First-principles data

Fe3Ni2 (space group C2/m), -1.5% uniaxial strain along [001]; DFT (PBE); V/N 11.4 A^3/atom
NbWSe4 (space group P-6m2), +2.4% biaxial strain in the (0001) plane; GFN1-xTB (tight binding); V/N 19.1 A^3/atom